{"formula": "the reaction RhH(PF3)2* + H* → Rh(PF3)2* + H2* on Al/Rh-terminated RhAl(110)", "xc": "harmonic transition-state theory on rev-vdW-DF2", "remark": "this method missed its lab check on barriers; only an estimate, as no saddle converged", "log10 of the forward rate constant in s⁻¹ (200 °C, per site at unit coverages)": 9.2, "log10 of the forward rate constant in s⁻¹ (300 °C, per site at unit coverages)": 9.9, "log10 of the forward rate constant in s⁻¹ (400 °C, per site at unit coverages)": 10.5, "log10 of the backward rate constant in s⁻¹ (300 °C, per site at unit coverages)": 11.7}
{"formula": "reaction TiCpCl3* → TiCpCl2* + Cl* on Al-terminated Al3Ti(110) precovered with 2.9 CH3CH(CH2)CH3 per nm²", "case": "simulation cell of 1.4 nm² in the surface plane", "xc": "RPBE//rev-vdW-DF2", "remark": "the layer rearranges into a higher form than its reference, and a lower one may exist; the search may have missed a lower arrangement of the layer; any barrier to entering the layer is left out", "energy of the transition state relative to the gas-phase reactant [eV]": 1.99}